CuScAs₂O₇ in C2, #5 / r2SCAN + SOC (remark: The undoped crystal's own electrons and holes change the coefficient by 10 μV/K or more up to 10¹⁹ per cm³ at 600 K and up to 10²⁰ at 900 K, and the second set's often at heavier doping and lower temperature too. Those values, of which some even have their sign reversed, hang on the gap, and on giving electrons and holes the same relaxation time. r2SCAN usually makes a gap too narrow. HSE06 gives these bands a gap of 2.11 eV; The holes are so heavy that they may hop rather than move in bands, which the calculation assumes) / intrinsic carrier density at 600 K: 1e+18 per cm³ / intrinsic carrier density at 900 K: 1.1e+19 per cm³
KYTe₂ in R-3m, #166 / HSE06 + SOC / intrinsic carrier density at 900 K: 2.6e+15 per cm³
BaRh2Ge2 in I4/mmm / HSE06 + SOC / intrinsic carrier density at room temperature: 2e+21 per cm³ / intrinsic carrier density at 600 K: 2e+21 per cm³ / intrinsic carrier density at 900 K: 2e+21 per cm³
Rb₂SiAs₂ in Ibam, #72 / r2SCAN + SOC / intrinsic carrier density at 900 K: 4.7e+16 per cm³
tetragonal Mg₂CoH₅ / r2SCAN + SOC (remark: The undoped crystal's own electrons and holes change the coefficient by 10 μV/K or more up to 10¹⁹ per cm³ at 600 K and up to 10²⁰ at 900 K, and the second set's often at heavier doping and lower temperature too. Those values, of which some even have their sign reversed, hang on the gap, and on giving electrons and holes the same relaxation time. r2SCAN usually makes a gap too narrow. HSE06 gives these bands a gap of 1.32 eV) / intrinsic carrier density at room temperature: 3e+16 per cm³ / intrinsic carrier density at 600 K: 3.6e+18 per cm³ / intrinsic carrier density at 900 K: 2.2e+19 per cm³
MoSBr in F-43m, #216 / HSE06 + SOC / intrinsic carrier density at 900 K: 1.7e+16 per cm³
PbSe in Cmcm, #63 / r2SCAN + SOC (remark: The undoped crystal's own electrons and holes change the coefficient by 10 μV/K or more up to 10¹⁹ per cm³ at 900 K, and the second set's often at heavier doping and lower temperature too. Those values hang on the gap, and on giving electrons and holes the same relaxation time. r2SCAN usually makes a gap too narrow. HSE06 gives these bands a gap of 0.88 eV) / intrinsic carrier density at 600 K: 5.5e+16 per cm³ / intrinsic carrier density at 900 K: 1.4e+18 per cm³
Bi₂GeS₄ in R-3m, #166 / HSE06 + SOC / intrinsic carrier density at 600 K: 5.2e+16 per cm³ / intrinsic carrier density at 900 K: 1.3e+18 per cm³
Sr₈P₅F in I-4, #82 / HSE06 + SOC / intrinsic carrier density at 900 K: 2e+15 per cm³
TaIrSi in Pnma, #62 / r2SCAN + SOC (remark: The undoped crystal's own electrons and holes change the coefficient by 10 μV/K or more up to 10²¹ per cm³ at 300 K, up to 10²¹ at 600 K and up to 10²¹ at 900 K, and the second set's often at heavier doping and lower temperature too. Those values, of which some even have their sign reversed, hang on the overlap, and on giving electrons and holes the same relaxation time. HSE06 gives these bands no gap) / intrinsic carrier density at room temperature: 6.8e+20 per cm³ / intrinsic carrier density at 600 K: 7.8e+20 per cm³ / intrinsic carrier density at 900 K: 9.7e+20 per cm³
Ag₂CdSnTe₄ in I-42m, #121 / HSE06 + SOC / intrinsic carrier density at room temperature: 1e+15 per cm³ / intrinsic carrier density at 600 K: 1.7e+17 per cm³ / intrinsic carrier density at 900 K: 1.6e+18 per cm³
BaAg₂S₂ in P-3m1, #164 / r2SCAN + SOC / intrinsic carrier density at 900 K: 1.2e+16 per cm³